DFT results

1. TaCoNiGa [F-43m]: PET-OMat-S (machine-learned potential) volume 13 Å³ per atom